DFT-r2SCAN predicts that orthorhombic FNRe in Pna2$_1$ (NM calculation) has a shear modulus of 86 GPa and a Young's modulus of 228 GPa.
DFT-r2SCAN predicts that orthorhombic Ca$_7$Hg$_3$N$_2$ in Cmmm has a density of 5.28 g/cm³ and a cohesive energy of 2.87 eV/atom.
r²SCAN+rVV10 predicts that triclinic S$_{15}$Te$_2$W$_3$ in P1 has an energy of formation of -0.4 eV per atom.
r²SCAN+U predicts that monoclinic CrI$_5$Mn in C2/m has a net moment of 1.1 μB per atom.